We ran PBEsol on r2SCAN geometries on Fe migration by the vacancy mechanism in WSi2 (I4/mmm) (on W's site, paired with a vacancy of W) (remark: the same calculation in r2SCAN missed its lab check; may not be converged with the cell's size; an upper bound) and found that its E_a for diffusion at constant c_v is 6.64 eV.
We ran PBEsol on r2SCAN geometries on La diffusing by the vacancy mechanism in niobium mononitride (P-6m2, No. 187) (occupying the Nb lattice site, associated with a missing Nb atom) (remark: the same calculation in r2SCAN missed its lab check) and found that its E_a for diffusion at constant c_v is 2.02 eV.
When Ag diffusing by the vacancy mechanism in titanium silicocarbide (P6_3/mmc, No. 194) (occupying the Si lattice site, associated with a missing Si atom) is calculated with r2SCAN (remark: this method missed its lab check), the E_a for diffusion at constant c_v is 0.67 eV.
When Sn diffusing by the vacancy mechanism in hafnium diboride (P6/mmm, No. 191) (occupying the Hf lattice site, associated with a missing Hf atom) is calculated with optB86b-vdW on r2SCAN geometries (remark: the same calculation in r2SCAN missed its lab check; may not be converged with the cell's size; an upper bound), the E_a for diffusion at constant c_v is 5.00 eV.
When Li diffusing by the vacancy mechanism in intermetallic ScAl (Pm-3m, No. 221) (occupying the Sc lattice site, associated with a missing Sc atom) is calculated with r2SCAN (remark: this method missed its lab check; the whole cell distorts, so it may depend on the cell's size; an upper bound), the E_a for diffusion at constant c_v is 1.73 eV.
When Re diffusing by the vacancy mechanism in platinum dialuminide (Fm-3m, No. 225) (occupying the Al lattice site, associated with a missing Al atom) is calculated with r2SCAN (remark: this method missed its lab check; a structure wasn't relaxed in its final electronic state), the E_a for diffusion at constant c_v is 1.78 eV.
When Cr diffusing by the vacancy mechanism in hafnium monocarbide (Fm-3m, No. 225) (occupying the Hf lattice site, associated with a missing Hf atom) is calculated with r2SCAN (remark: this method missed its lab check; a lower path may be missing), the E_a for diffusion at constant c_v is 4.10 eV.
We ran optB86b-vdW on r2SCAN geometries on Sb diffusing by the vacancy mechanism in intermetallic RuTi (Pm-3m, No. 221) (occupying the Ru lattice site, associated with a missing Ru atom) (remark: the same calculation in r2SCAN missed its lab check; a structure wasn't relaxed in its final electronic state; an upper bound) and found that its E_a for diffusion at constant c_v is 3.81 eV.
When Ga diffusing by the vacancy mechanism in molybdenum hemicarbide (Pbcn, No. 60) (replacing molybdenum, paired with a molybdenum vacancy, with a < c < b) is calculated with PBEsol on r2SCAN geometries (remark: the same calculation in r2SCAN missed its lab check), the E_a for diffusion at constant c_v is 2.55 eV.
We ran r2SCAN on Ca migration by the vacancy mechanism in NbAl3 (I4/mmm) (on Al's site, paired with a vacancy of Al) (remark: this method missed its lab check) and found that its E_a for diffusion at constant c_v is 1.52 eV.
We ran PBEsol on r2SCAN geometries on Zn diffusing by the vacancy mechanism in Nb4N3 (niobium nitride) (I4/mmm, No. 139) (occupying the Nb lattice site, associated with a missing Nb atom) (remark: the same calculation in r2SCAN missed its lab check) and found that its E_a for diffusion at constant c_v is 3.28 eV.
We ran RPBE on r2SCAN geometries on Os diffusing by the vacancy mechanism in tantalum mononitride (P-6m2, No. 187) (occupying the Ta lattice site, associated with a missing Ta atom) (remark: the same calculation in r2SCAN missed its lab check) and found that its E_a for diffusion at constant c_v is 2.42 eV.
When Pd diffusing by the vacancy mechanism in zirconium boride (P6/mmm, No. 191) (occupying the Zr lattice site, associated with a missing Zr atom) is calculated with r2SCAN (remark: this method missed its lab check; may not be converged with the cell's size), the E_a for diffusion at constant c_v is 4.19 eV.
When Pt migration by the vacancy mechanism in NiSi2 (Fm-3m) (on Si's site, paired with a vacancy of Si) is calculated with r2SCAN (remark: this method missed its lab check; a lower, disordered structure isn't counted; may not be converged with the cell's size; an upper bound), the E_a for diffusion at constant c_v is 2.16 eV.
When Ta migration by the vacancy mechanism in NbC (Fm-3m) (on Nb's site, paired with a vacancy of Nb) is calculated with r2SCAN (remark: this method missed its lab check), the E_a for diffusion at constant c_v is 5.12 eV.
When Ge diffusing by the vacancy mechanism in rhodium aluminide (Pm-3m, No. 221) (occupying the Rh lattice site, associated with a missing Rh atom) is calculated with r2SCAN (remark: this method missed its lab check; an upper bound), the E_a for diffusion at constant c_v is 3.30 eV.
We ran RPBE on r2SCAN geometries on Cd migration by the vacancy mechanism in CoSi2 (Fm-3m) (on Si's site, paired with a vacancy of Si) (remark: the same calculation in r2SCAN missed its lab check; a structure wasn't relaxed in its final electronic state) and found that its E_a for diffusion at constant c_v is 0.77 eV.
When Cr diffusing by the vacancy mechanism in tungsten semicarbide (P-31m, No. 162) (occupying the W lattice site, associated with a missing W atom) is calculated with RPBE on r2SCAN geometries (remark: the same calculation in r2SCAN missed its lab check), the E_a for diffusion at constant c_v is 2.38 eV.
We ran PBEsol on r2SCAN geometries on Mo diffusing by the vacancy mechanism in ruthenium monosilicide (Pm-3m, No. 221) (occupying the Si lattice site, associated with a missing Si atom) (remark: the same calculation in r2SCAN missed its lab check; an upper bound) and found that its E_a for diffusion at constant c_v is 3.03 eV.
We ran r2SCAN on Ta diffusing by the vacancy mechanism in niobium subnitride (P-31m, No. 162) (occupying the Nb lattice site, associated with a missing Nb atom) (remark: this method missed its lab check) and found that its E_a for diffusion at constant c_v is 3.44 eV.
When Be diffusing by the vacancy mechanism in intermetallic Ni2Al3 (P-3m1, No. 164) (occupying the Al lattice site, associated with a missing Al atom) is calculated with RPBE on r2SCAN geometries (remark: the same calculation in r2SCAN missed its lab check; an upper bound), the E_a for diffusion at constant c_v is 0.99 eV.
When Au migration by the vacancy mechanism in RhSi (Pnma) (on Si's site, paired with a vacancy of Si, axes b < a < c) is calculated with PBEsol on r2SCAN geometries (remark: the same calculation in r2SCAN missed its lab check), the E_a for diffusion at constant c_v is 0.33 eV.
When Y diffusing by the vacancy mechanism in Ti2AlC (titanium aluminum carbide) (P6_3/mmc, No. 194) (occupying the Al lattice site, associated with a missing Al atom) is calculated with optB86b-vdW on r2SCAN geometries (remark: the same calculation in r2SCAN missed its lab check), the E_a for diffusion at constant c_v is 0.83 eV.
We ran RPBE on r2SCAN geometries on K diffusing by the vacancy mechanism in tantalum heminitride (P-31m, No. 162) (occupying the Ta lattice site, associated with a missing Ta atom) (remark: the same calculation in r2SCAN missed its lab check) and found that its E_a for diffusion at constant c_v is 3.36 eV.
When Pt diffusing by the vacancy mechanism in molybdenum monocarbide (P-6m2, No. 187) (occupying the C lattice site, associated with a missing C atom) is calculated with RPBE on r2SCAN geometries (remark: the same calculation in r2SCAN missed its lab check; an upper bound), the E_a for diffusion at constant c_v is 2.00 eV.
When Ag diffusing by the vacancy mechanism in titanium disilicide (Cmcm, No. 63) (replacing titanium, paired with a titanium vacancy, with a < c < b) is calculated with optB86b-vdW on r2SCAN geometries (remark: the same calculation in r2SCAN missed its lab check; an upper bound), the E_a for diffusion at constant c_v is 3.84 eV.